Simulation summary

PBE+D3(BJ) run on ordered GaTe0.5Se0.5 (#186), +3% biaxial strain in (0001), no Poisson relaxation finished: frequency of the lowest Γ-point optical mode (negative values denote imaginary frequencies) = 16.64 cm⁻¹
SevenNet-0 (machine-learned potential) run on Al4Ni3Rh (#123) finished: modulus of rigidity (Hill average) = 34.48 GPa, Hill-averaged Young's modulus = 96.89 GPa, single-crystal elastic constant C11 = 188.0 GPa, single-crystal elastic constant C12 = 156.4 GPa, single-crystal elastic constant C13 = 162.4 GPa, single-crystal elastic constant C33 = 195.6 GPa
r2SCAN meta-GGA run on TaTiC2 (#10) finished: near-Fermi-level density of states (DOS, window half-width ≈ 0.4 eV) = 0.272 states/eV per atom
DFT (PBEsol) run on Sn2Cu2AuAg3 (#38), -0.75% biaxial strain parallel to (001) (remark: doubtful) finished: E_strained − E_unstrained = 0.481 meV atom⁻¹